Calculated properties

tetragonal Bi2Pd9Pt [P4/mmm] was studied in DFT (r2SCAN), where its occupation n_6p per Bi atom equals 2.9 and its band center ε_6p − EF of occupied Bi states equals -4.49 eV.
Y2TiAlN [P4/mmm] was studied in DFT (r2SCAN), where its N(EF) equals 0.36 per eV per atom.
Within DFT (r2SCAN), BaInF5 [P21/c] is found to have a linear pressure coefficient of Eg of 9.9 meV/GPa, a calculated dE_g/d ln V of -0.47 eV, a calculated derivative of the smallest direct gap with respect to ln V of -0.56 eV and a bulk modulus under hydrostatic loading of 46.9 GPa.
rhombohedral C2MgMnO6 [R-3] was studied in r2SCAN+U, where its compression modulus equals 115 GPa.